DFT results

Q: What does DFT-PBEsol give for Pd3Nb2Se8 in Pbam (-1.2% [100] uniaxial strain) (remark: doubtful)?
A: The hole mass (harmonic mean over directions) is 0.740 m_e.

Q: What does DFT-PBEsol give for MgCdW2O8 in P2 (remark: doubtful)?
A: The hole mass (harmonic mean over directions) is 2.335 m_e.

Q: What does DFT-PBEsol give for In2AlGaO6 in R3?
A: The hole mass (harmonic mean over directions) is 1.677 m_e.

Q: What does PW91 give for Ba2LaNbO6 in C2/m (biaxial ε∥ = -2%, (100) plane) (remark: doubtful)?
A: The hole mass (harmonic mean over directions) is 3.158 m_e.

Q: What does DFT-PBEsol give for an isolated sheet of Bi3SbTe6 (biaxial in-plane strain ε = -1.5%)?
A: The hole mass (harmonic mean over directions) is 0.334 m_e, the energy relative to the unstrained cell is 3.636 meV/atom and the mean in-plane stress, positive in tension is -1.152 N/m.

Q: What does DFT-r2SCAN give for ordered Hg0.5Zn0.5S in Cm (+1.5% [010] uniaxial strain)?
A: The hole mass (harmonic mean over directions) is 0.315 m_e, the energy relative to the unstrained cell is 0.959 meV/atom and the uniaxial stress, positive in tension is 0.911 GPa.

Q: What does GFN1-xTB (tight binding) give for AlB5N6 in R3 (external pressure of 6 GPa)?
A: The hole mass (harmonic mean over directions) is 1.044 m_e.

Task: estimate the DFT-PBE result for BaPbSn2O6 in P4/mmm (remark: doubtful).
Answer: hole mass (harmonic mean over directions) 1.528 m_e

Q: What does DFT-PBEsol give for K2HF in P4/mmm (+3% biaxial strain parallel to (110), zero out-of-plane strain)?
A: The hole mass (harmonic mean over directions) is 1.279 m_e, the energy relative to the unstrained cell is 5.776 meV/atom and the mean in-plane stress, positive in tension is 1.421 GPa.

Q: What does PBE+D3(BJ) give for InGa5Te6 in Cm?
A: The hole mass (harmonic mean over directions) is 0.160 m_e.

Q: What does DFT-PBEsol give for ordered Mg0.625Cd0.375S in Cmm2?
A: The hole mass (harmonic mean over directions) is 0.578 m_e and the energy relative to the P-4 order is 1.388 meV/atom.

Task: estimate the DFT-PBE result for HgZn4Se4Te in Imm2 (biaxial ε∥ = +1.2%, (001) plane).
Answer: hole mass (harmonic mean over directions) 0.124 m_e, energy relative to the unstrained cell 1.294 meV/atom and mean in-plane stress, positive in tension 0.719 GPa